First-principles data

| Formula | Case | Functional | Remark | Mean CN_eff(Zr) | Average length of the bonds formed by zirconium [Å] | Average q_Bader(Zr) [e] | Change in bond vectors far from the dopant atoms (mean) [Å] |
|---|---|---|---|---|---|---|---|
| free-standing (101) slab of tetragonal (P42/nmc) HfO2 with 6 cation layers | indexed on a 3.6 × 3.6 × 5.2 Å cell, bare, doped with 1 Zr for Hf per 45 Å² cell, dopants in the second cation layer | r2SCAN+rVV10 | not checked against measurements; the doped film is only metastable | 7.2 | 2.168 | 2.70 | 0.01 |